{"formula": "Zn₄BeSe₃Te₂", "sg": "Imm2", "case": "Ga on the Zn site (site 2 of 4), 1 of 12 replaced", "xc": "DFT-r2SCAN", "lattice parameter along the a axis [Å]": 4.058, "cell parameter along the b axis [Å]": 4.115, "c-axis lattice parameter [Å]": 28.90, "average bond length at the dopant site (4 nearest neighbors) [Å]": 2.651, "volume change per atom [%]": 1.353}
{"formula": "Ag2SiSe3", "sg": "Cmc21", "xc": "DFT-HSE06", "lattice parameter along the a axis [Å]": 12.34, "cell parameter along the b axis [Å]": 7.326, "c-axis lattice parameter [Å]": 6.658, "theoretical density [g cm⁻³]": 5.308, "mean NN distance [Å]": 2.385, "min. internuclear distance [Å]": 2.232}
{"formula": "Ni₄Fe₅Mn", "sg": "Pmmm", "xc": "DFT-PBEsol", "remark": "doubtful", "lattice parameter along the a axis [Å]": 2.460, "cell parameter along the b axis [Å]": 3.529, "c-axis lattice parameter [Å]": 12.30, "theoretical density [g cm⁻³]": 8.848, "mean NN distance [Å]": 2.452, "avg. distance from Fe to its 12 NNs [Å]": 2.472}
{"formula": "ZnCdGeO₄", "sg": "Cm", "xc": "DFT-r2SCAN", "lattice parameter along the a axis [Å]": 17.03, "cell parameter along the b axis [Å]": 3.204, "c-axis lattice parameter [Å]": 6.077}